Simulation summary

Formula	Symmetry	Case	Theory	Remark	Result	expt.
Mo₄WGe₁₀	Fmmm, #69	(001) facet, d_slab = 11.7 Å	HSEsol	-	density of states within about 0.2 eV of the Fermi level 0.491 states/eV per atom	-
CoNi4Cu5	C2/m	-	PBEsol	-	bulk modulus 197 GPa	-
Hg₄CdS₂Se₃	Imm2, #44	(100) facet, d_slab = 8.5 Å	HSE06	-	electron affinity 4.5 eV	-
Sc4HfRu	P4/mmm	(110) surface, 6.8 Å film	HSE06	-	work function 3.4 eV	-
hexagonal VB₂	-	Br_B, 1 out of 16	WC	-	density of states within about 0.4 eV of the Fermi level 0.491 states/eV per atom	-
OsKOBr₄	C2/m, #12	-	vdW-DF-cx	-	net magnetic moment 0.0 μB/atom	-
Li2CaI4	C2/m	(110) surface, 13.0 Å film	LDA	-	electron affinity 3.0 eV	-
AlSb	Cm	(010) surface, 9.6 Å film	HSE06	-	calculated band gap 0.0 eV	bulk AlSb (zincblende, F-43m): band gap 1.58 eV (300 K)
Bi₉La₂Sr	P4/mmm, #123	neutral V_Bi (site 3 of 4), 24-atom cell, chemical potentials of the pure elements	r2SCAN	-	formation energy 0.5 eV	-
Sn₂Mn	I4/mcm, #140	-	r2SCAN	-	calculated band gap 0.0 eV	-
Pd₂Pt₃Ba₈	C2/m, #12	(110) facet, d_slab = 7.6 Å	BEEF-vdW	doubtful: it includes the strain energy of another functional's geometry	surface energy 0.4 J/m2	-
Sr₄SiGe₃	Pmm2, #25	Al_Ge (site 1 of 3), 1 out of 12	PBEsol	-	density of states within about 0.4 eV of the Fermi level 0.413 states/eV per atom	-
CuAg₂SbTe₄	I-42m, #121	-	SevenNet-l3i5 (machine-learned potential)	-	formation energy -0.1 eV/atom	-
IrNb₃	Pm-3n, #223	Bi_Nb, 1 out of 24	HSE06	-	substitution energy 2.0 eV	-
MgRa₂F₆	I4/mmm, #139	(100) facet, d_slab = 8.2 Å	HSE06	-	calculated band gap 7.3 eV	-
Zn₃Zr	P6₃/mmc, #194	neutral V_Zr, cell size N_atoms = 24	r2SCAN	-	density of states within about 0.4 eV of the Fermi level 0.406 states/eV per atom	-
Mo3VSe4Te4	P1	neutral Te vacancy (site 3 of 4), 24-atom cell, from the pure elements	r2SCAN+rVV10	-	formation energy 2.5 eV	-
SbAs₂Se₆	C2/c, #15	(110) facet, d_slab = 15.8 Å	optB86b-vdW	-	work function 5.0 eV	-
Sr₂ZnPBi	Cmc2₁, #36	-	r2SCAN	-	lattice constant a 4.437 Å; lattice constant b 16.46 Å; lattice constant c 7.997 Å; density 5.464 g/cm³; mean distance to the nearest neighbour 2.805 Å; shortest distance between two atoms 2.530 Å	-
SnInNi₂Co₂Sb₂	Pmm2, #25	-	r2SCAN-L	-	density of states within about 0.4 eV of the Fermi level 0.738 states/eV per atom	-
ZnSrCl₄	I4₁/a, #88	(001) facet, d_slab = 3.6 Å	SG4	-	ionization energy 7.3 eV	-
MgLa2HfO6	R-3	(11-20) surface, 8.6 Å film	BEEF-vdW	doubtful: it includes the strain energy of another functional's geometry	surface energy 1.1 J/m2	-
W3MoC4	Imm2	-	PET-OMat-S (machine-learned potential)	-	volume 11 Å³/atom	-
AgNa₄Cl₅	R-3m, #166	(11-20) facet, d_slab = 5.9 Å	HSE06	-	calculated smallest direct gap 4.022 eV	-
InClBr₂	P1, #1	Se_Cl (site 2 of 2), 1 out of 8	r2SCAN+D3(BJ)	-	lattice constant a 6.609 Å; lattice constant b 6.650 Å; lattice constant c 6.682 Å; mean distance from the doped site to its 2 nearest neighbours 2.677 Å; change in volume per atom 0.305 %	-
Sb2Te5	-	neutral Te vacancy (3-fold site) in a sheet, 35-atom cell	HSE06	doubtful	electron affinity 4.2 eV	-
Al₃GaInSb₅	Cm, #8	(010) facet, d_slab = 6.6 Å	HSE06	-	calculated smallest direct gap 0.830 eV	-
Y₆AsSe₅	C2/m, #12	neutral As_Se (site 2 of 3), cell size N_atoms = 36	HSE06	-	density of states within about 0.4 eV of the Fermi level 0.375 states/eV per atom	-
Ba₂PoMnO₆	Fm-3m, #225	-	r2SCAN	not the ground state	volume 14 Å³/atom	-
Mo₅W₂Nb	I4/mmm, #139	neutral Mo_W, 32-atom cell, chemical potentials of the pure elements	rMS-RPBEl	doubtful: it includes the strain energy of another functional's geometry	formation energy 0.0 eV	-
BaRh2In	R-3m	(10-10) surface, 4.0 Å film	HSE06	doubtful	work function 3.1 eV	-
Ti4GeC2Bi	P-6m2	(11-20) surface, 4.7 Å film	PBEsol+DMFT	-	largest lasting moment of a d shell in the paramagnet 0.196 μB; largest instantaneous moment of a d shell 1.599 μB; mass enhancement of the quasiparticles 1.192	-